DFT results

PET-MAD-S 1.6+D3(BJ) (machine-learned potential) gives LiCu2PSe4 (space group I-42m, #121) a bulk modulus of 55 GPa.
revPBE0 gives ScGaAlN3 (space group Imm2, #44) a computed minimum direct band gap of 4.133 eV.
HSE gives KRbLaYTe3S (space group Pm, #6) (remark: doubtful) an electron band mass of 0.58 m_e.
WC predicts that Zr3Au3Cu2 (space group P-62m, #189) has a DOS near E_F (about ±0.2 eV) of 1.005 states/eV per atom.